The (110) surface plane of orthorhombic CoNi2B (Pnma) was studied in DFT (r2SCAN), where its workfunction equals 4.99 eV. Within DFT (r2SCAN), the (10-14) surface of Ni5Ge3 (R-3m) (no spin) is found to have a workfunction of 4.66 eV.